| crystal | symmetry | case | functional | strain normal to the plane (at 1.4% shear strain) [%] | strain normal to the plane (at 3.5% shear strain) [%] | strain normal to the plane (at 7% shear strain) [%] | strain normal to the plane (at 10.5% shear strain) [%] | strain normal to the plane (at 14% shear strain) [%] | strain normal to the plane (at 17.5% shear strain) [%] |
|---|---|---|---|---|---|---|---|---|---|
| Si | Fd-3m | ordered alloy with Ge on 1 of 2 Si sites, neutral SiGe cell of symmetry F-43m, in shear on (111) along [11-2], other stresses relaxed | DFT (r2SCAN) | 0.0 | 0.0 | 0.1 | 0.2 | 0.2 | 0.2 |